First-principles data

Si(001)-2×1 with all other surface sites capped by H, band of the symmetric Sn-H stretch of SnH3 bonded to Ge (one mode per cell) at the reacting site after the step SnH4(g) → SnH3* + H* (at the two atoms of one dimer (bare Ge and bare Ge)), 2.4 nm² cell; PBEsol (remark: the product may have lower forms); harmonic vibrational wavenumber ν̃ 1852 cm^-1